First-principles data

Formula & Space group & Case & Method & Lattice constant a [Å] & Lattice constant b [Å] & Lattice constant c [Å] & Density [g/cm³] & Mean distance to the nearest neighbour [Å] & Shortest distance from Cu to its first shell of neighbours [Å] \\
\hline
La2Cu2Au3 & C2/m & at 2 GPa & r2SCAN & 10.11 & 4.156 & 7.292 & 11.55 & 2.775 & 2.705 \\